compound  symmetry  system  theory  remark  result
gas-phase ligand exchange via proton transfer TiBr4 + HN(CH3)2 → Ti(N(CH3)2)Br3 + HBr  -  -  CCSD(T)//ωB97X-D3(BJ)  the same calculation in ωB97M-V missed its lab check on transition metals' reaction enthalpies  reaction enthalpy at 298 K 20.7 kJ/mol
loss of one H atom from adsorbed CH3N to the surface, forming CH2N* and H*, on Al-terminated Al3Ti(110)  -  -  harmonic transition-state theory on RPBE//rev-vdW-DF2  -  log10 of the forward rate constant in s⁻¹ (200 °C) 0.8; log10 of the forward rate constant in s⁻¹ (300 °C) 2.9; log10 of the forward rate constant in s⁻¹ (400 °C) 4.4; log10 of the backward rate constant in s⁻¹ (300 °C, per site at unit coverages) 8.4
In at the hcp Ru Σ7 (21-30)[0001] symmetric tilt GB  -  one solute per 0.61 nm² of boundary area  r2SCAN  not checked against measurements; the host has moments that may be an artifact  free-surface segregation energy from a substitutional site in bulk Ru (negative if bound) (solute left where the cleavage finds it) -2.47 eV
AlN  P63mc  recoiling Al atom, wurtzite structure, bonded to 4 N, 192-atom cell at 0 K, kicked along [-0.51 0.89 -0.38 -1], 42° from pointing at a bonded neighbour, on a line that passes 0.5 Å from the N atom 4.3 Å ahead, one trajectory after a recoil of 51.4 eV  RPBE on r2SCAN geometries  not checked against measurements  energy stored in the relaxed damage 11.32 eV
ScAl3  Pm-3m, #221  Ar interstitial (Ar_i), most stable site, Ar takes a site of Al and pushes that atom out, Ar next to 9 Al and 4 Sc, host Al displaced off the lattice sites, Ar taken from Ar gas  r2SCAN+rVV10 on rescaled r2SCAN geometries  not checked against measurements; the small cell strains the interstitial, raising its energy  solution energy (without zero-point energy) 7.90 eV; solution energy (with zero-point energy from r2SCAN) 7.92 eV
clean Ir(111)  -  Mo atom (bonded to O and 4 Cl, and to 2 Ir of the surface) of intact adsorbed MoOCl4, 0.98 nm⁻² coverage  r2SCAN ΔSCF on r2SCAN+rVV10 geometries  its lab check passed, but had no case like this; partly dissociated, with a bond stretched by over 18%; its calibration, in a metal, may not carry over; at best metastable, as a reacted form is lower; less sure for a transition metal in a compound  core-level Mo 3d5/2 binding energy (from the Fermi level, calibrated to one measured line) 229.37 eV
gaseous CoMe(CO)3  -  name: tricarbonyl(methyl)cobalt  ωB97X-D3(BJ)  a ground state's spin is unsure  Hirshfeld charge on the Co atom 0.00 e; Hirshfeld charge on the methyl ligand -0.12 e; least positive Hirshfeld charge on one carbonyl ligand 0.01 e; most positive Hirshfeld charge on one carbonyl ligand 0.05 e
Ge–Ge bond cleavage in Ge(GeH3)(OH)2-GeH3 (Ge cluster model) by H2O, assisted by H3PO4, in aqueous solution  -  3 additional explicit water molecules, 1 M etchant, direct pathway without adduct formation  LC-ωPBE-D3(BJ)/SMD//B3LYP-D4  this method missed its lab check; in ωB97M-V/SMD it lies below a neighboring minimum, so is no barrier from that side  Gibbs energy of the first transition state relative to the separated reactants (Ge-O forms, Ge-Ge breaks and H transfer, 25 °C) 148.0 kJ/mol
P substituting for S in free-standing monolayer 2H-MoS2  -  -  HSE06  such sites, shapes and spins missed their lab check  net spin moment (charge +1) 0.0 μB; distance from the P atom to its nearest neighbour, Mo (charge +1) 2.32 Å; Bader charge of the P atom (charge +1) -0.35 e; net spin moment (charge 0) 1 μB; distance from the P atom to its nearest neighbour, Mo (charge 0) 2.36 Å; Bader charge of the P atom (charge 0) -0.36 e
amorphous HfO2 surface with an OH density of 6.7 nm⁻²  -  reaction Hf(NEtMe)4 → HfC12H32N4(H)* (in which the surface's O-H bond parts, with what it took from the surface in brackets; Hf(NEtMe)4 = tetrakis(ethylmethylamido)hafnium) at a full inhibitor layer of (dimethylamino)trimethylsilane (bound by SiMe3(NMe2) + H* → SiC3H9* + C2H7N; 2.5 per nm²), less one molecule per cell,, 1.19 nm² supercell, gas pressure 10 Pa  transition-state theory on r2SCAN+rVV10  not checked against measurements; a product has no bond to the surface, and might desorb; crowded by its periodic images; one patch of a glass that a learned potential made; the product can fall back, so it assumes a further step that takes 1 s; with estimated vibrations  log10 of the net rate per site in s⁻¹, ignoring competing reactions (150 °C) -8.4; log10 of the net rate per site in s⁻¹, ignoring competing reactions (250 °C) -10.7; log10 of the net rate per site in s⁻¹, ignoring competing reactions (350 °C) -12.2
the aqueous cleavage of the Si-Cl bond of SiCl3-Cl by water  -  3 further explicit waters, in pure water, associative path  DLPNO-CCSD(T)/CBS//B3LYP-D4 plus ωB97M-V/SMD solvation  this method missed its lab check  Gibbs energy barrier at 25 °C (largest rise from the reactants or any minimum reached first) 51.3 kJ/mol; log10 of the Eyring rate per bond in s⁻¹ (25 °C, in pure water) 3.8
NO adsorbed on Si(111), with one CH3 on each top Si atom  -  coverage 0.87 per nm², intact  RPBE-D3//r2SCAN+rVV10  not checked against measurements; the gap nearly closes, so it's sensitive to the cell and method; at best metastable, as a reacted form is lower in r2SCAN+rVV10  adsorption energy (negative if bound) -0.10 eV